PET-OMat-S (machine-learned potential) predicts that HfMo3Zr2C2N4 in Amm2 (remark: doubtful: the cell and its end members may not have kept one structure) has an energy of mixing from Hf2ZrCN2 and Mo2ZrCN2 in the I4/mmm structure of -18.00 meV/atom.